Simulation summary

Crystal  Symmetry  System  Functional  Result
RhPdNi2Ge2  P4mm  -0.75% uniaxial strain along [100]  DFT (PBEsol)  average volume per atom 13.0 Å^3/atom
rhombohedral SrCo3  R-3m, no. 166  -  PBEsol+DMFT  computed bandgap energy 0.00 eV
Li2NaTa3O9  P-3m1  -  r2SCAN meta-GGA  effective mass of electrons 0.44 mₑ
Pd5Cu  P-62m  -  MACE-MPA-0 (machine-learned potential)  heat of formation -0.02 eV per atom